Simulation summary

compound, symmetry, functional, remark, Cs₂PbCdCl₆–Cs₂PbCdBr₆ mixing energy (P4/mmm endmembers as reference) [meV/atom]
Cs₂PbCdBr₅Cl, P4/mmm, PET-OMat-S (machine-learned potential), doubtful: the cell and its end members may not have kept one structure, 12.71